SnZrTe [P4/nmm] was studied in HSE06 with spin–orbit coupling, where its intrinsic carrier concentration ni at T = 300 K equals 1.8e+20 cm⁻³, its intrinsic carrier concentration ni at T = 600 K equals 3e+20 cm⁻³ and its intrinsic carrier concentration ni at T = 900 K equals 4.5e+20 cm⁻³.

Within HSE06 with spin–orbit coupling, HfCuYS4 [Imma] is found to have an intrinsic carrier concentration ni at T = 600 K of 1.9e+15 cm⁻³ and an intrinsic carrier concentration ni at T = 900 K of 1e+17 cm⁻³.

Within r2SCAN with spin–orbit coupling, TlKO [C2/m] is found to have an intrinsic carrier concentration ni at T = 900 K of 1.8e+16 cm⁻³.

Within HSE06 with spin–orbit coupling, Mg2Ca2GeSi [P4mm] is found to have an intrinsic carrier concentration ni at T = 300 K of 5.9e+15 cm⁻³, an intrinsic carrier concentration ni at T = 600 K of 1.5e+18 cm⁻³ and an intrinsic carrier concentration ni at T = 900 K of 1.2e+19 cm⁻³.

Within HSE06 with spin–orbit coupling, SnHgAg2SeS3 [Cm] is found to have an intrinsic carrier concentration ni at T = 600 K of 6.5e+15 cm⁻³ and an intrinsic carrier concentration ni at T = 900 K of 2.1e+17 cm⁻³.

GeSb4S7 [P21/m] was studied in r2SCAN with spin–orbit coupling (remark: The undoped crystal's own electrons and holes change the coefficient by 10 μV/K or more up to 10¹⁸ per cm³ at 900 K, and the second set's often at heavier doping and lower temperature too. Those values hang on the gap, and on giving electrons and holes the same relaxation time. r2SCAN usually makes a gap too narrow. HSE06 gives these bands a gap of 1.58 eV), where its intrinsic carrier concentration ni at T = 600 K equals 6.3e+14 cm⁻³ and its intrinsic carrier concentration ni at T = 900 K equals 6.9e+16 cm⁻³.

CdZnSi2P4 [I-4] was studied in r2SCAN with spin–orbit coupling, where its intrinsic carrier concentration ni at T = 900 K equals 2.6e+15 cm⁻³.

Within HSE06 with spin–orbit coupling, monoclinic CoSb2 is found to have an intrinsic carrier concentration ni at T = 300 K of 1.9e+20 cm⁻³, an intrinsic carrier concentration ni at T = 600 K of 2.5e+20 cm⁻³ and an intrinsic carrier concentration ni at T = 900 K of 3.3e+20 cm⁻³.

BiRbS2 [R-3m] was studied in HSE06 with spin–orbit coupling, where its intrinsic carrier concentration ni at T = 900 K equals 2.6e+16 cm⁻³.

Ag5PTe2S4 [Amm2] was studied in r2SCAN with spin–orbit coupling (remark: The undoped crystal's own electrons and holes change the coefficient by 10 μV/K or more up to 10²⁰ per cm³ at 300 K, up to 10²¹ at 600 K and up to 10²¹ at 900 K, and the second set's often at heavier doping and lower temperature too. Those values, of which some even have their sign reversed, hang on the overlap, and on giving electrons and holes the same relaxation time. r2SCAN can close a real gap. HSE06 gives these bands a gap of 0.16 eV), where its intrinsic carrier concentration ni at T = 300 K equals 3.5e+19 cm⁻³, its intrinsic carrier concentration ni at T = 600 K equals 9.3e+19 cm⁻³ and its intrinsic carrier concentration ni at T = 900 K equals 1.8e+20 cm⁻³.

Within r2SCAN with spin–orbit coupling, L12 Al3Lu [Pm-3m] (remark: The undoped crystal's own electrons and holes change the coefficient by 10 μV/K or more up to 10²¹ per cm³ at 300 K, up to 10²¹ at 600 K and up to 10²¹ at 900 K, and the second set's often at heavier doping and lower temperature too. Those values, of which some even have their sign reversed, hang on the overlap, and on giving electrons and holes the same relaxation time. r2SCAN can close a real gap. HSE06 gives these bands no gap) is found to have an intrinsic carrier concentration ni at T = 300 K of 5.8e+21 cm⁻³, an intrinsic carrier concentration ni at T = 600 K of 5.8e+21 cm⁻³ and an intrinsic carrier concentration ni at T = 900 K of 5.8e+21 cm⁻³.

Within HSE06 with spin–orbit coupling, MgB2C2 [Cmce] is found to have an intrinsic carrier concentration ni at T = 900 K of 2.7e+15 cm⁻³.

Within HSE06 with spin–orbit coupling, HgCu2GeTeS3 [Cm] is found to have an intrinsic carrier concentration ni at T = 600 K of 8e+15 cm⁻³ and an intrinsic carrier concentration ni at T = 900 K of 2.6e+17 cm⁻³.

Within HSE06 with spin–orbit coupling, ScCuSb2S5 [Cmc21] is found to have an intrinsic carrier concentration ni at T = 900 K of 6.3e+15 cm⁻³.

RuNbP [Pnma] was studied in HSE06 with spin–orbit coupling, where its intrinsic carrier concentration ni at T = 300 K equals 7.3e+20 cm⁻³, its intrinsic carrier concentration ni at T = 600 K equals 8.1e+20 cm⁻³ and its intrinsic carrier concentration ni at T = 900 K equals 9.6e+20 cm⁻³.

DyTlS2 [R-3m] was studied in r2SCAN with spin–orbit coupling, where its intrinsic carrier concentration ni at T = 900 K equals 3.4e+15 cm⁻³.

Sn2CaS3 [I4/mmm] was studied in r2SCAN with spin–orbit coupling (remark: The undoped crystal's own electrons and holes change the coefficient by 10 μV/K or more up to 10¹⁹ per cm³ at 600 K and up to 10¹⁹ at 900 K, and the second set's often at heavier doping and lower temperature too. Those values hang on the gap, and on giving electrons and holes the same relaxation time. r2SCAN usually makes a gap too narrow. HSE06 gives these bands a gap of 0.47 eV), where its intrinsic carrier concentration ni at T = 300 K equals 2.4e+16 cm⁻³, its intrinsic carrier concentration ni at T = 600 K equals 1.6e+18 cm⁻³ and its intrinsic carrier concentration ni at T = 900 K equals 8.7e+18 cm⁻³.

PdK2P2 [Cmcm] was studied in r2SCAN with spin–orbit coupling (remark: The undoped crystal's own electrons and holes change the coefficient by 10 μV/K or more up to 10¹⁸ per cm³ at 900 K, and the second set's often at heavier doping and lower temperature too. Those values hang on the gap, and on giving electrons and holes the same relaxation time. r2SCAN usually makes a gap too narrow. HSE06 gives these bands a gap of 1.77 eV), where its intrinsic carrier concentration ni at T = 600 K equals 1.6e+16 cm⁻³ and its intrinsic carrier concentration ni at T = 900 K equals 8.9e+17 cm⁻³.

In5AgTe8 [P-42m] was studied in r2SCAN with spin–orbit coupling (remark: The undoped crystal's own electrons and holes change the coefficient by 10 μV/K or more up to 10¹⁸ per cm³ at 600 K and up to 10¹⁹ at 900 K, and the second set's often at heavier doping and lower temperature too. Those values, of which some even have their sign reversed, hang on the gap, and on giving electrons and holes the same relaxation time. r2SCAN usually makes a gap too narrow. HSE06 gives these bands a gap of 0.90 eV), where its intrinsic carrier concentration ni at T = 300 K equals 3.2e+13 cm⁻³, its intrinsic carrier concentration ni at T = 600 K equals 5.8e+16 cm⁻³ and its intrinsic carrier concentration ni at T = 900 K equals 1.2e+18 cm⁻³.

K2CsSb [Fm-3m] was studied in r2SCAN with spin–orbit coupling, where its intrinsic carrier concentration ni at T = 900 K equals 1.1e+16 cm⁻³.

Within r2SCAN with spin–orbit coupling, TiS5 [Cmcm] (remark: The undoped crystal's own electrons and holes change the coefficient by 10 μV/K or more up to 10¹⁹ per cm³ at 300 K, up to 10¹⁹ at 600 K and up to 10²⁰ at 900 K, and the second set's often at heavier doping and lower temperature too. Those values, of which some even have their sign reversed, hang on the gap, and on giving electrons and holes the same relaxation time. r2SCAN usually makes a gap too narrow. HSE06 gives these bands a gap of 0.06 eV) is found to have an intrinsic carrier concentration ni at T = 300 K of 3e+18 cm⁻³, an intrinsic carrier concentration ni at T = 600 K of 1.4e+19 cm⁻³ and an intrinsic carrier concentration ni at T = 900 K of 3.6e+19 cm⁻³.

Within r2SCAN with spin–orbit coupling, CaBi4S7 [Cm] (remark: The undoped crystal's own electrons and holes change the coefficient by 10 μV/K or more up to 10¹⁹ per cm³ at 900 K, and the second set's often at heavier doping and lower temperature too. Those values, of which some even have their sign reversed, hang on the gap, and on giving electrons and holes the same relaxation time. r2SCAN usually makes a gap too narrow. HSE06 gives these bands a gap of 1.00 eV) is found to have an intrinsic carrier concentration ni at T = 600 K of 3.6e+16 cm⁻³ and an intrinsic carrier concentration ni at T = 900 K of 9.4e+17 cm⁻³.

Within r2SCAN with spin–orbit coupling, ScNbCo2Bi2 [Pmn21] (remark: The undoped crystal's own electrons and holes change the coefficient by 10 μV/K or more up to 10¹⁹ per cm³ at 900 K, and the second set's often at heavier doping and lower temperature too. Those values hang on the gap, and on giving electrons and holes the same relaxation time. HSE06 gives these bands a gap of 1.01 eV) is found to have an intrinsic carrier concentration ni at T = 600 K of 8e+16 cm⁻³ and an intrinsic carrier concentration ni at T = 900 K of 2.8e+18 cm⁻³.

CdAg2GeTe2Se2 [Fmm2] was studied in HSE06 with spin–orbit coupling, where its intrinsic carrier concentration ni at T = 300 K equals 7.7e+14 cm⁻³, its intrinsic carrier concentration ni at T = 600 K equals 1.7e+17 cm⁻³ and its intrinsic carrier concentration ni at T = 900 K equals 1.6e+18 cm⁻³.